DFT results

r2SCAN gives Al diffusion along the coincidence interface of Ru(0001) with Ta-terminated WC-type TaN(0001) (matched at 16:13 surface cells, rotated by 13.9°, TaN strained by 2.2% and 2.2%) (remark: this method missed its lab check; an idealized interface) an Em of the Al–vacancy complex on Ru sites, ∥ [2-1-10] of 2.29 eV and an Em of the Al–vacancy complex on Ru sites, ∥ [01-10] of 2.29 eV.